* 4H-silicon carbide, under biaxial strain of -3.6% in the (0001) plane, other dimensions fixed: GW (G₀W₀@PBE) calculated minimum direct band gap 4.209 eV [expt.: unstrained SiC (3C, F-43m): smallest direct gap 6.0 eV (298 K)]
* SnGeSi6O16 [C2], +2% biaxial strain in the (010) plane, other dimensions held: HSE06@PBE calculated minimum direct band gap 5.831 eV